First-principles data

Within rev-vdW-DF2//r2SCAN+rVV10, the reaction O-Ta(NMe2)4* + O3 → O-Ta(NMe2)3(NMeCH2-OOOH)* (oxidant's insertion; following O-H* + Ta(NMe2)5 → O-Ta(NMe2)4* + HNMe2; the grafted Ta is bonded to one O of the surface) on hydroxylated α-cristobalite SiO₂(101) with 4.9 single silanols per nm² (1.63 nm² cell) (remark: not checked against measurements; a higher saddle may lie on the way; a spin crossing wasn't calculated; its electronic state is in doubt; one determinant describes ozone poorly) is found to have a transition-state energy relative to the separated reactants of -1.01 eV and a backward barrier from an intermediate of 1.25 eV.